First-principles data

With r2SCAN+rVV10, we obtain for LiB2C2 (P-3m1) a mass density of 2.11 g/cm3, a formation energy with respect to competing phases of 263 meV/atom, an E_coh of 5.97 eV/atom and a total DOS at the Fermi energy of 0.23 per eV per atom.
With r2SCAN+rVV10, we obtain for RbAlS2 (I4/mcm) a mass density of 3.01 g/cm3, a formation energy with respect to competing phases of 67 meV/atom and an E_coh of 4.16 eV/atom.
Calculations on Nb3GeC (Cmcm) with r2SCAN yield a mass density of 8.18 g/cm3, a formation energy with respect to competing phases of -16 meV/atom, an E_coh of 6.79 eV/atom and a total DOS at the Fermi energy of 0.45 per eV per atom.
With r2SCAN, we obtain for NaGeTaO5 (C2/c) a mass density of 5.77 g/cm3, a formation energy with respect to competing phases of -10 meV/atom and an E_coh of 5.89 eV/atom.
Calculations on ThOs (Pm-3m) with r2SCAN+rVV10 yield a mass density of 15.68 g/cm3, an E_coh of 7.56 eV/atom and a total DOS at the Fermi energy of 0.311 per eV per atom.
Calculations on GaCrO3 (R3c) with r2SCAN+U yield a mass density of 5.79 g/cm3 and a formation energy with respect to competing phases of 17 meV/atom.
With r2SCAN, we obtain for Li3CaTaO5 (P1) a mass density of 5.00 g/cm3 and an E_coh of 5.65 eV/atom.
Calculations on ScAlN2 (Pmc2_1) with r2SCAN yield a mass density of 3.42 g/cm3, a formation energy with respect to competing phases of 196 meV/atom and an E_coh of 6.01 eV/atom.
Calculations on ZrNiGe (Pnma) with HSE06 yield a mass density of 7.97 g/cm3.
With r2SCAN, we obtain for Cu3Au-type NbIr3 a mass density of 18.75 g/cm3, a formation energy with respect to competing phases of 9 meV/atom, an E_coh of 7.63 eV/atom and a total DOS at the Fermi energy of 0.31 per eV per atom. In experiments on it, the density is 18.8 g/cm³ (L12).
Calculations on Pd2Te (Cmcm) with vdW-DF-cx yield a mass density of 9.46 g/cm3, a formation energy with respect to competing phases of 92 meV/atom and a total DOS at the Fermi energy of 0.62 per eV per atom.
With r2SCAN, we obtain for SrZn2Si2 (I4/mmm) a mass density of 4.80 g/cm3, a formation energy with respect to competing phases of -15 meV/atom, an E_coh of 3.18 eV/atom and a total DOS at the Fermi energy of 0.16 per eV per atom.
With r2SCAN+rVV10, we obtain for KPd3IrTe5 (R3m) a mass density of 8.21 g/cm3, a formation energy with respect to competing phases of 88 meV/atom, an E_coh of 3.86 eV/atom and a total DOS at the Fermi energy of 0.43 per eV per atom.
Calculations on rhombohedral lead zirconate (R3c) with r2SCAN yield a mass density of 7.89 g/cm3, a formation energy with respect to competing phases of 33 meV/atom and an E_coh of 6.12 eV/atom. As measured, PbZrO3 (Pbam) has a density of 8.3 g/cm³.
With r2SCAN, we obtain for Sr5Mg6Hg4P10 (C2/m) a mass density of 4.78 g/cm3, a formation energy with respect to competing phases of 36 meV/atom and an E_coh of 3.08 eV/atom.
Calculations on K2NbSbO6 (Fm-3m) with r2SCAN yield a mass density of 5.13 g/cm3, a formation energy with respect to competing phases of 12 meV/atom and an E_coh of 5.04 eV/atom.
With r2SCAN, we obtain for D03 YMg3 (Fm-3m) a mass density of 2.75 g/cm3, a formation energy with respect to competing phases of -1 meV/atom, an E_coh of 2.41 eV/atom and a total DOS at the Fermi energy of 0.45 per eV per atom.
Calculations on NbHS2 (P63/mmc) with r2SCAN yield a mass density of 4.07 g/cm3.
With r2SCAN+rVV10, we obtain for InSn5Ta2S4 (P-6m2) a mass density of 7.28 g/cm3, a formation energy with respect to competing phases of 71 meV/atom, an E_coh of 4.68 eV/atom and a total DOS at the Fermi energy of 0.36 per eV per atom.
With r2SCAN, we obtain for KCaBi (P4/nmm) a mass density of 3.90 g/cm3, a formation energy with respect to competing phases of -76 meV/atom and an E_coh of 2.62 eV/atom.
With r2SCAN+rVV10, we obtain for trifluorosilanol (P-1) a mass density of 3.25 g/cm3, a formation energy with respect to competing phases of 31 meV/atom and an E_coh of 4.87 eV/atom.
Calculations on Mg2RuH4 (Cmcm) with r2SCAN yield a mass density of 3.64 g/cm3 and a formation energy with respect to competing phases of -36 meV/atom.
Calculations on Na2TiS3 (C2/m) with r2SCAN+rVV10 yield a mass density of 2.74 g/cm3, a formation energy with respect to competing phases of -45 meV/atom and an E_coh of 4.25 eV/atom.
With r2SCAN+U, we obtain for wolframite-type nickel molybdate a mass density of 5.69 g/cm3 and a formation energy with respect to competing phases of -65 meV/atom.